Simulation summary

monoclinic HfO2 (P21/c), Os on Hf's site, charge -1, spin 1/2, about C1 symmetry, nucleus: O with 3 Hf at 2.12 to 2.26 Å and 1 Os at 2.18 Å, 2.18 Å from the atom with the most spin by PBEsol on HSE06 geometries => ¹⁷O A<sub>iso</sub> -8.81 MHz, uniaxial hyperfine constant b of the oxygen-17 nucleus (A∥ = a + 2b) -3.84 MHz, e²qQ/h for ¹⁷O -2.64 MHz, Voronoi spin population of the atom 0.024 electrons
alpha-Al<sub>2</sub>O<sub>3</sub> (R-3c, No. 167), defect pair of copper in an interstitial position and a calcium-for-aluminum substitution, charge +2, spin 1, about C1 symmetry, nucleus: O with 4 Al at 1.90 to 2.14 Å and 1 Cu at 1.92 Å, 1.92 Å from the atom with the most spin by hybrid DFT (HSE06) => ¹⁷O A<sub>iso</sub> -18.8 MHz, uniaxial hyperfine constant b of the oxygen-17 nucleus (A∥ = a + 2b) -14.3 MHz, e²qQ/h for ¹⁷O -3.10 MHz, EFG asymmetry parameter η 0.84, Voronoi spin population of the atom 0.149 electrons, integrated s spin density inside the atomic PAW sphere 0.006 electrons